DFT results

According to ωB97M-V//ωB97X-D3(BJ), the gas-phase reaction RuO<sub>2</sub>⁻ → RuO + O⁻ (remark: not checked against measurements; unsure, as CCSD(T) disagrees) has an E<sub>diss</sub> at 0 K of 6.02 eV.

According to ωB97M-V//ωB97X-D3(BJ), the gas-phase dissociation CoCl(CO)3⁺ → Co(CO)3 + Cl⁺ (remark: not checked against measurements; a ground state's spin is unsure) has an E<sub>diss</sub> at 0 K of 8.39 eV.